[our DFT code (LDA)] C-polar (111) surface of zinc-blende SiC at −3% applied strain with CN at two-thirds of the sites and arsenic at the rest: grafting energy = 0.349 eV per site, ionisation potential = 9.80 eV, electron affinity = 8.72 eV
[PBEsol] strained Si(111) (−2%) functionalized with ⅔ monolayer of H and ⅓ monolayer of I: grafting energy = -0.271 eV per site
[VASP (PBE)] ⅔ OH + ⅓ F on diamond (111) at +2% strain: grafting energy = 1.18 eV per site, ionisation potential = 6.09 eV, electron affinity = 2.08 eV
[PBEsol] 1:1:1 Br/CH₃/P-terminated Si(111) surface (ε = −2%): grafting energy = -0.231 eV per site